zincblende SiC (biaxially strained by +3% in the (110) plane) was studied in EDIP (force field), where its E(ε) − E(0) equals 27.80 meV per atom and its mean biaxial stress (tension positive) equals 13.78 GPa.
InLiSe2 (R-3m) was studied in GGA-PBE, where its Hill-averaged shear modulus GH equals 28.97 GPa, its Hill-averaged Young's modulus equals 70.45 GPa, its C11 equals 96.19 GPa, its C12 equals 25.22 GPa and its C13 equals 19.00 GPa.
Within GGA-PBEsol, C15 W2Zr is found to have a ΔEf of -0.14 eV per atom.
zincblende MgSe was studied in HSE06@PBE, where its computed band-gap energy equals 3.56 eV. As measured, MgSe (F-43m) has a band gap of 4.05 eV (zinc blende, 300 K).
SnGeSi4 (I-4m2) (+4.5% biaxial strain in the (001) plane, other dimensions held) was studied in GGA-PBEsol, where its E(ε) − E(0) equals 45.60 meV per atom and its mean biaxial stress (tension positive) equals 6.567 GPa.
Li2TlSb (Fm-3m) was studied in GGA-PBEsol, where its volume equals 21.0 Å^3/atom.
CdPb3 (Pm-3m) was studied in WC (remark: doubtful: it includes the strain energy of another functional's geometry), where its mixing energy relative to Pb and Cd in the Fm-3m structure equals 46.13 meV per atom.
CdCo2Ge (Fm-3m) was studied in PET-OMat-S (machine-learned potential) (remark: without LO-TO splitting), where its top zone-centre optical mode equals 216 cm^-1.